Compound & Symmetry & Case & Theory & Remark & Result & observed \\
\hline
Rh & Fm-3m & under a constant hydrostatic tension of 2 GPa, in tension along [100], other stresses relaxed, stress and strain counted from the hydrostatic state & DFT (PBEsol) & past the first instability in r2SCAN & true stress σ at a tensile strain of 12.5% 31.3 GPa; true stress σ at a tensile strain of 15% 33.5 GPa; true stress σ at a tensile strain of 17.5% 35.0 GPa; true stress σ at a tensile strain of 20% 36.0 GPa; true stress σ at a tensile strain of 22.5% 37.0 GPa; true stress σ at a tensile strain of 25% 37.8 GPa & - \\
Ta & Im-3m & H at a vacancy trap site, vacancies in thermal equilibrium, H2 partial pressure of 1 bar, neglecting compound formation & RPBE on rescaled r²SCAN geometries & not checked against measurements & common logarithm of the equilibrium H-to-host atom ratio in solid solution at 100 °C -33.6; common logarithm of the equilibrium H-to-host atom ratio in solid solution at 400 °C -19.7; common logarithm of the equilibrium H-to-host atom ratio in solid solution at 800 °C -13.2 & - \\
amorphous mixed oxide of indium, gallium and zinc in the atomic proportions 10:1:1 & - & O atom (bonded to 3 In and 1 Zn; 3.89 Å from the defect) at interstitial H (charge +1; as a hydroxyl; nearest metals Zn at 2.2 Å, In at 2.5 Å, In at 2.6 Å, In at 2.7 Å and In at 2.9 Å) & LAK on r²SCAN geometries & such values missed their lab check; a learned potential made the glass & ¹⁷O NMR quadrupolar coupling parameter C_Q 2.78 MHz & - \\
gas-phase reaction BH2(nPr) → BH3 + propene & - & - & r²SCAN-D4//ωB97M-V & the same calculation in ωB97M-V missed its lab check; the saddle lies below the separated products & enthalpy of activation at 298 K (one step) 66.0 kJ mol⁻¹ & - \\
a-GaZnO (Ga:Zn = 1:1) & - & O atom (bonded to 2 Ga and 1 Zn; 3.12 Å from the defect) at interstitial H (charge -1; as a hydroxyl; nearest metals Zn at 2.3 Å, Ga at 2.3 Å, Ga at 2.5 Å, Ga at 3.2 Å and Zn at 3.3 Å) & LAK on r²SCAN geometries & such values missed their lab check; a learned potential made the glass; it may ionize in a larger cell; metals trap two of the electrons, and in HSE06 such forms are almost never as stable as charge +1; includes a lasting rearrangement of the glass & ¹⁷O NMR quadrupolar coupling parameter C_Q 5.29 MHz & - \\
Ag & Fm-3m & free-standing 1.55 nm diameter [100] nanowire, 45 atoms per repeat & PBEsol on rescaled r²SCAN geometries & - & g(EF), electronic density of states per atom at the Fermi level 0.252 states/(eV atom) & - \\
wurtzite GaN co-doped with Ca (4.17% of cation sites) and Si (4.17% of cation sites) & - & fully relaxed Ga44Ca2Si2N48 supercell, one special quasi-random structure & r²SCAN+rVV10 & - & ECN(N) 3.8; average bond distance of N to its bonded neighbors 1.937 angstrom & - \\
D022 TaNi3 & - & structure optimized with r2SCAN & r²SCAN + Boltzmann transport with a constant mean free path & this method missed its lab check & Hall carrier density at 295 K from the absolute value of the average Hall coefficient 5.80 ×10²² cm⁻³; Hall-effect mobility at 295 K per nm of carrier mean free path 0.805 cm2/V·s & - \\
amorphous Ta2O5 with 4.7 OH/nm² & - & Mo(C6H6)2 adsorbed, 1.27 nm² periodic slab model & HSE06-D3(BJ)//r²SCAN+rVV10 & not checked against measurements; a structure isn't fully relaxed; one patch of a glass that a learned potential made; the slab has a lower form & adsorption energy of the intact molecule, negative when bound -1.37 eV & - \\
N-substituted m-phase Hf0.5Zr0.5O2 (P21/c) with an anion-site N fraction of 9.38% and a compensating O-vacancy fraction of 4.69% & - & fully relaxed Hf16Zr16O55N6 supercell, one special quasi-random structure & DFT (PBEsol) & not checked against measurements & smallest pseudocubic lattice constant 5.154 angstrom; intermediate-length cell edge in the pseudocubic setting 5.166 angstrom; longest pseudocubic lattice constant 5.291 angstrom & - \\
interstitial oxygen in a stack of amorphous HfO2 sandwiched between W(110) electrodes & - & 3.4 Å into the electrode, measured from interface 1, 8.8×10¹³/cm² & hybrid DFT (HSE06) & one site in one model; includes a wider rearrangement of the stack; only its sign was checked against measurements & shift of the metal/oxide barrier for electrons (positive toward higher effective work function) -0.06 eV & - \\
a-InZnO (In:Zn = 1:3) & - & O atom (bonded to 2 In and 2 Zn at 1.99 to 2.30 Å), defect-free, melt-quenched sample 4 & r²SCAN with semicore states & such values missed their lab check; a learned potential made the glass & ¹⁷O NMR quadrupolar coupling parameter C_Q 1.88 MHz & - \\
a-SiN:H with 20 at.% H (Si44N62H26 model) & - & reaction Si-H + HBr → Si-Br + H2 of one molecule with one Si-H bond, one representative 1.48 Å bond, attacked Si coordinated by 1 H and 3 N, leaving H by 1 Si & r²SCAN on r²SCAN+rVV10 geometries & barely checked against measurements; the glass is a bond-switching model; probably about 0.2 eV too low, to judge by coupled cluster on molecules & ETS (vs. free gas + empty glass) 2.14 eV; E_act with respect to the molecule's most favorable state next to the bond 1.37 eV & - \\
amorphous silicon oxycarbide with 9% C and no H (modelled as Si42C10O64) & - & one NH3 molecule & transition-state theory on rev-vdW-DF2 on r²SCAN+rVV10 geometries & not checked against measurements; the glass is a bond-switching model; may hold only below about 10^-3 Pa; for the intact gas, which may also react with the glass; uncertain by an order of magnitude or more; a real film may be far more permeable; in some cells a lower path may be missing & median log10 gas permeability over 5 cells (mol·m⁻¹·s⁻¹·Pa⁻¹, dilute limit, 25 °C) -23.9 & - \\
orthorhombic Ta3N5 & - & Na atom occupying a Ta lattice site (Na_{Ta}), 4c Wyckoff site, 6 N neighbors, mean distance 2.08 Å & DD-RSH-CAM & this charge state isn't settled & distance between Na and its nearest neighbor N in the 0 charge state 2.19 angstrom; distance of the Na atom from the lattice site, charge 0 0.10 angstrom; distance between Na and its nearest neighbor N in the -4 charge state 2.18 angstrom; distance of the Na atom from the lattice site, charge -4 0.01 angstrom & - \\
HfSiO4 & I41/amd & La atom occupying a Hf lattice site (La_{Hf}) & DD-RSH-CAM & - & distance between La and its nearest neighbor O in the +1 charge state 2.23 angstrom; distance of the La atom from the lattice site, charge +1 0.22 angstrom; distance between La and its nearest neighbor O in the 0 charge state 2.30 angstrom; distance of the La atom from the lattice site, charge 0 0.01 angstrom; distance between La and its nearest neighbor O in the -1 charge state 2.30 angstrom; distance of the La atom from the lattice site, charge -1 0.01 angstrom & - \\
La replacing Zr in the TiN(001)/m-ZrO2(010)/TiN(001) stack with 5.5 additional O per square nanometre & - & 2.8 Å from the electrode's outermost atomic layer at interface 1, bonded to 7 O, 9.2×10¹³ cm⁻² & hybrid DFT (HSE06) & one site in one model; includes a wider rearrangement of the stack; a hybrid's energy for a metal is a doubtful reference; not checked against measurements & defect formation energy at the Fermi energy of the electrode relative to double-hcp lanthanum and hcp zirconium 0.50 eV & - \\
NiAl intermetallic & Pm-3m & - & PBEsol on r²SCAN geometries & - & formation enthalpy -0.67 eV per atom & formation enthalpy = -120 kJ/mol, or -0.61 eV/atom (B2) \\
surface decomposition of SiH2OH* to SiHOH* + H* on the Si termination of Mo3Si(110) & - & - & rev-vdW-DF2 & this method missed its lab check & forward activation barrier from the adsorbed reactant 0.09 eV & - \\
Mg substituting for Ru at the Σ3 (112)[1-10] symmetric tilt grain boundary in CsCl-type RuAl & - & 1.15 solute atoms per nm² & r²SCAN + Landauer transport & this method missed its lab check on pure metals' clean boundaries; may not be converged & excess specific resistance relative to the clean boundary 0.239 fΩ m²; specific resistance 0.894 fΩ m²; R̄ 54.9 %; Landauer G/A 0.6140 ×10¹⁵ S/m² & - \\
ion-pair production in the gas phase (e + C2HF3 → C2F3⁺ + H⁻ + e) & - & parent molecule: trifluoroethylene & r²SCAN-D4//ωB97X-D3(BJ) & not checked against measurements; a ground state's spin is unsure & Eth (thermochemical, 0 K) 13.82 eV & - \\
zinc-blende GaAs & F-43m & P on Ga's site, charge +2 & DFT (r2SCAN) & such values missed their lab check; one k-point can split like atoms by about 0.3 eV & initial-state As 3d BE shift vs. the perfect crystal (avg. of 4 atoms, 2.4 Å from defect center) 1.25 eV & - \\
amorphous mixed oxide of indium, gallium and zinc in the atomic proportions 1:4:1 & - & O atom (bonded to 1 In and 2 Ga; 2.62 Å from the defect) at interstitial H (charge +1; as a hydroxyl; nearest metals Ga at 2.4 Å, Ga at 2.5 Å, Ga at 2.6 Å, Ga at 2.6 Å and In at 2.7 Å) & DFT (r2SCAN) & such values missed their lab check; a learned potential made the glass & ¹⁷O NMR quadrupolar coupling parameter C_Q 5.11 MHz; asymmetry ηQ of the quadrupole coupling tensor 0.34 & - \\
polar orthorhombic (Pca21) ZrO2 & - & (001) film at -1% biaxial strain, single domain, axis 1 the long one and 3 along the polarization as counted from fluorite & r²SCAN+rVV10 & not checked against measurements & piezoelectric tensor component e33 -1.33 C/m2; piezoelectric tensor component e31 -1.23 C/m2; piezoelectric tensor component e32 -1.91 C/m2; piezoelectric tensor component e15 -0.15 C/m2; piezoelectric tensor component e24 0.79 C/m2 & - \\